First-principles data

At the HSE06 hybrid DFT level, GeOF2 in C2/c (remark: with a line 87% as strong at 142 cm⁻¹) shows a HSE06 frequency of the most intense IR mode of 972 cm-1. At the HSE06 hybrid DFT level, BaSrCeO4 in Pmc21 (remark: with a line 81% as strong at 317 cm⁻¹) shows a HSE06 frequency of the most intense IR mode of 217 cm-1. At the HSE06 hybrid DFT level, marcasite LiO2 in Pnnm (remark: with a line 87% as strong at 406 cm⁻¹) shows a HSE06 frequency of the most intense IR mode of 295 cm-1. According to HSE06 hybrid DFT, Na3BSe3 in C2/c (remark: with a line 93% as strong at 688 cm⁻¹) has a HSE06 frequency of the most intense IR mode of 710 cm-1. According to HSE06 hybrid DFT, Rh2O3 in Ia-3 has a HSE06 frequency of the most intense IR mode of 579 cm-1, a HSE06 IIR of the most intense line of 722 km/mol per formula unit, a total IR intensity per unit volume (HSE06) of 37.49 km/mol per Å³, a HSE06 intensity of the strongest IR band as a share of the total IR intensity of 36 % and a frequency of the highest optical mode at Γ calculated with the HSE06 hybrid functional, neglecting LO–TO splitting of 706 cm-1. According to HSE06+D3, InAsS in Pnma (remark: relaxed again to a volume 8% smaller than its try's, with a line 80% as strong at 187 cm⁻¹) has a HSE06 frequency of the most intense IR mode of 286 cm-1. According to HSE06+D3, Be3I4Br2 in Pna2_1 (remark: with a line 81% as strong at 381 cm⁻¹) has a HSE06 frequency of the most intense IR mode of 427 cm-1. According to HSE06 hybrid DFT, IrMgSrBaO6 in F-43m (remark: with a line 97% as strong at 639 cm⁻¹) has a HSE06 frequency of the most intense IR mode of 304 cm-1.